Calculated properties

1. ordered CuBSe$_{1.5}$S$_{0.5}$ (space group No. 5): the study of doping limits (r2SCAN, against HSE06's band edges) CBM energy minus n-type Fermi-level pinning energy 1.85 eV, p-type doping limit relative to the valence band maximum -1.00 eV
2. defect stannite HgIn$_{2}$Te$_{4}$, (001) face: r2SCAN+rVV10 surface energy σ 0.30 J/m^2
3. ScHf$_{4}$N$_{5}$ (space group No. 166): r2SCAN+rVV10 bulk modulus B$_{0}$ 272 GPa
4. Mn$_{2}$RuSn$_{3}$ (space group No. 65): r2SCAN meta-GGA bulk modulus B$_{0}$ 94 GPa